DFT results

Formula  System  Method  Remark  NQCC C_Q for Ga-71 [MHz]
amorphous In-Ga-Zn oxide (In:Ga:Zn = 3:1:2)  Ga atom (bonded to 4 O; 3.10 Å from the defect) at interstitial H (charge -1; as H on metal; nearest metals In at 1.8 Å, In at 2.1 Å, Zn at 2.6 Å, Ga at 3.1 Å and In at 3.2 Å)  HSE06 on r²SCAN geometries  such values missed their lab check; a learned potential made the glass; usually not the lowest form at this charge  12.1